Crystal, Symmetry, Method, Calculated least direct gap [eV], Calculated band gap with spin-orbit coupling [eV]
Li₅SbS, P4/mmm, r²SCAN, 1.76, 1.02